With r2SCAN, we obtain for a complex of N at an interstitial site and a substitutional Sn dopant in diamond cubic silicon (No. 227) (charge -1, Cs symmetry) a N–Si separation averaged over 3 neighbours of the defect's nitrogen atom (64-site supercell, single-k-point sampling) of 1.748 Å and a net integrated spin magnetization of 0 μ_B.